Computed values

Compound & Symmetry & System & Method & Remark & Configurational energy (C2 ordering taken as zero) [meV per atom] \\
\hline
Cu2 S2 Se2 Sn1 Zn1 & P1 & P1 ordering, 67% unlike pairs & PBEsol & - & -3.188 \\
YInCl6 & C2/m & - & HSE06+D3(BJ) & doubtful: it includes the strain energy of another functional's geometry & -3.462 \\
SrYLuF8 & C2/m & - & PBEsol & doubtful: the cells may differ in a second way, such as a distortion that only some of them made, so their differences needn't come from the stated change & -2.088 \\
MgCd2Te3 & C222 & C222 order with 13% unlike pairs & PBEsol & - & -1.299 \\
Be2Ge2PSbAs2 & Pm & P1 order with 50% unlike pairs & r2SCAN & doubtful: a label or description may not fit the structure that was computed & 59.94 \\
Cd1 Cu2 Ge1 Se2 Te2 & P1 & P1 ordering, 50% unlike pairs & OFR2 & doubtful: it includes the strain energy of another functional's geometry & 62.64 \\
Cu2 Se2 Sn1 Te2 Zn1 & P1 & P1 ordering, 50% unlike pairs & r2SCAN & doubtful: it includes the strain energy of another functional's geometry & 59.15 \\
Li2 Mg1 S2 Se2 Si1 & Pm & Pm ordering, 58% unlike pairs & PBEsol & - & 2.818 \\
As1 B5 P2 Sb2 & P1 & P1 ordering, 44% unlike pairs & HSE06 & - & 7.408 \\
Ag2 Al2 S1 Te3 & P1 & P1 ordering, 50% unlike pairs & PBEsol & - & 0.000 \\
Cd2 Hg1 S1 Te4 Zn2 & P1 & P1 ordering, 56% unlike pairs & HSE06 & - & 3.631 \\
Cd3 Se2 Te2 Zn1 & Cm & P1 ordering, 50% unlike pairs & r2SCAN & doubtful: it includes the strain energy of another functional's geometry & 2.317 \\